Calculated properties

Mo1 Se3 Te3 W2 (P3m1), P = 2 GPa | rev-vdW-DF2 | average volume per atom: 22.0 A^3/atom
Al3 Si2 Y2 (C2/m) | HSE06 | density of states within about 0.2 eV of the Fermi energy: 0.258 states/eV per atom